Calculated properties

triclinic Ag4S3O3 in P1, -1% biaxial strain in the (100) plane by TASK → calculated direct band gap 0.412 eV